DFT results

Compound  Case  Theory  Remark  Result
fluorinated monoclinic HfO2(001), with 7.6 bridging F per nm²  recoil ejection of O from the surface, kick along the outward normal to the O atom, which has 3 O-Hf bonds to the surface and lies 1.71 Å below the highest atom, 1.06 nm² cell at 0 K, one trajectory after a recoil of 12.16 eV  r²SCAN molecular dynamics  -  greatest force pulling the O back 5.55 eV/Å; rise of the O at the greatest force 1.78 Å; angle of its flight from the normal (as the O comes clear) 19 degrees; kinetic energy of its lateral motion (as the O comes clear) 0.08 eV; kinetic energy of the slab (as the O comes clear) 0.60 eV; largest displacement in the slab (as the O comes clear) 0.29 Å
wurtzite CdSe  Zn interstitial  r²SCAN+rVV10 with HSE06 band edges  a further charge may be stable; a lower state may be missing  lowest stable charge 0.00 e